DFT results

r²SCAN predicts that Ce on the Ge site in GeSi<sub>3</sub> in P-4m2, tetragonal (alloy with an ordered atomic arrangement) (remark: may be far off, from a poor partition) has a Bader charge on Ce for defect charge state q = +1 of 1.36 e and a Bader charge on Ce for defect charge state q = -1 of 1.45 e.